DFT results

rev-vdW-DF2 gives Ta2NbSi6 (C222) a calculated band gap of 0.0 eV.